Simulation summary

rev-vdW-DF2 run on Co(CO)2(NO) adsorbed on Co/Si-terminated CoSi2(110) (remark: this method missed its lab check) finished: ΔE_form, energy zero set by solid Co and CH₄, H₂O, NH₃ and H₂ gases = 4.62 eV
HSE06 on r²SCAN+rVV10 geometries run on polar orthorhombic (Pca21) HfO2 with Ba on 3.12% of the cation sites and compensating vacancies on 1.56% of the O sites, (001) film at +2% biaxial strain, one quasi-random Hf31BaO63 cell (remark: not checked against measurements) finished: calculated electronic band gap (counting any defect levels) = 5.36 eV
DFT-HSE06 run on 4H-SiC, complex formed by substitutional N on the C site and H at an interstitial site, 4H polytype, charge +1, spin 1/2, on the quasi-cubic site of C, about Cs symmetry, nucleus: H with 3 Si at 1.92 to 2.00 Å and 3 C at 2.06 to 2.12 Å, part of the defect and with the most spin (remark: this charge is never the stable one) finished: isotropic component of the ¹H hyperfine tensor = 1002 MHz, ¹H anisotropic hyperfine constant b (A∥ = a + 2b) = 2.55 MHz, atomic spin population (Voronoi partitioning) = 0.462 electrons, s-orbital spin population in the atom's PAW sphere = 0.261 electrons, local p-channel spin population (PAW-sphere projection) = 0.002 electrons
RPBE//r²SCAN+rVV10 run on clean Rh(111), reaction MoO2Cl* → MoO2* + Cl* (further dissociation; following MoO2Cl2 → MoO2Cl* + Cl*; the grafted Mo is bonded to three Rh of the surface), in-plane supercell area 0.99 nm² (remark: not checked against measurements; its electronic state is in doubt; r2SCAN+rVV10's magnetism here may be an artefact) finished: reaction energy = 0.66 eV, ΔE_rxn, product at the best site found = 0.34 eV